Simulation summary

Ta diffusion along the (10-11)[1-210] symmetric tilt grain boundary in hcp Ru
functional: DFT-PBEsol
remark: the same calculation in r2SCAN missed its lab check
energy of the substitutional Ta above the most stable state of Ta there: 0.00 eV
energy of the pair of substitutional Ta and a vacancy on Ru sites above the most stable state of Ta there: 2.10 eV